Calculated properties

tetragonal BaCu2GeS4 (I-42m, no. 121); DFT (PBEsol) (remark: doubtful: two programs disagree under PBEsol); CBM effective mass 0.22 mₑ
rhombohedral NaLaZr2O6 (sodium lanthanum zirconium oxide) (R3, no. 146), uniaxial strain ε = -1.5% along [1-100]; HSE06 hybrid DFT; calculated bandgap 5.53 eV
MgZr3C (Pm-3m); MS1; formation energy from the elements -0.37 eV/atom
tetragonal Ti-Pt compound Ti3Pt4 (I4/mmm, no. 139); DFT (PBEsol); mean density of states in a window of roughly ±0.2 eV centred on EF 0.783 states/eV per atom